| Compound | Symmetry | Functional | Result |
|---|---|---|---|
| PdMgK2F6 | #123 | r²SCAN | formation energy -2.83 eV/atom |
| SnBaSe2S | #62 | r²SCAN+rVV10 | volume 26.9 Å³/atom |